ruthenium aluminide (RuAl) [#221], Hf impurity, rich limits set by the pure elements or spontaneous vacancies, ignoring other compounds
functional: DFT (r2SCAN)
remark: this method missed its lab check; this route is in doubt
equilibrium E_a for Ru-vacancy-assisted diffusion from the ground-state site, Ru-rich: 5.90 eV
activation energy for Al-vacancy-mediated diffusion at equilibrium under Ru-rich conditions, referenced to the most stable site: 5.90 eV
activation energy for Ru-vacancy-mediated diffusion at equilibrium under Al-rich conditions, referenced to the most stable site: 2.50 eV
equilibrium E_a for Al-vacancy-assisted diffusion from the ground-state site, Al-rich: 8.19 eV

Ru2Al3 [I4/mmm], dissolved Mo, rich limits set by the pure elements or spontaneous vacancies, ignoring other compounds
functional: RPBE on r²SCAN geometries
remark: the same calculation in r2SCAN missed its lab check; this route is in doubt
equilibrium E_a for Ru-vacancy-assisted diffusion from the ground-state site, Ru-rich: 6.88 eV
activation energy for Ru-vacancy-mediated diffusion at equilibrium under Al-rich conditions, referenced to the most stable site: 3.36 eV

ruthenium monosilicide (RuSi) [#221], Cr impurity, rich limits set by the pure elements or spontaneous vacancies, ignoring other compounds
functional: DFT (r2SCAN)
remark: this method missed its lab check; may not be converged with the cell's size; this route is in doubt
equilibrium E_a for Ru-vacancy-assisted diffusion from the ground-state site, Ru-rich: 4.84 eV
activation energy for Ru-vacancy-mediated diffusion at equilibrium under Si-rich conditions, referenced to the most stable site: 4.57 eV